DFT results

DFT (r2SCAN) run on Li2CN2 (No. 139) finished: total magnetic moment per atom = 0.00 μ_B/atom
DFT (r2SCAN) run on BaMg2IrH8 (barium magnesium iridium hydride) (No. 164) finished: total magnetic moment per atom = 0.00 μ_B/atom
DFT (r2SCAN) run on NaTcF6 (sodium technetium fluoride) (No. 148) finished: total magnetic moment per atom = 0.25 μ_B/atom
r2SCAN+rVV10 run on Ca2La2Cu4O9 (calcium lanthanum copper oxide) (No. 12) finished: total magnetic moment per atom = 0.00 μ_B/atom
DFT (r2SCAN) run on LiOsBr2F4 (I4/m) finished: total magnetic moment per atom = 0.00 μ_B/atom
r2SCAN+rVV10 run on anti-bixbyite Mg3Sb2 finished: total magnetic moment per atom = 0.00 μ_B/atom
r2SCAN+U run on Li2CrTiO4 (lithium chromium titanium oxide) (No. 74) finished: total magnetic moment per atom = 0.25 μ_B/atom
optB86b-vdW run on monoclinic TmO(OH) (remark: 4f moments left out) finished: total magnetic moment per atom = 0.00 μ_B/atom
DFT-PBE run on K2Au2TeS (No. 189) finished: total magnetic moment per atom = 0.00 μ_B/atom
HSEsol run on Li3AsSe3 (No. 160) finished: total magnetic moment per atom = 0.00 μ_B/atom
DFT (r2SCAN) run on CuGaTe2 (copper gallium telluride) (No. 33) finished: total magnetic moment per atom = 0.00 μ_B/atom
HSE06+D3 run on Tl5Se2Br (No. 140) finished: total magnetic moment per atom = 0.00 μ_B/atom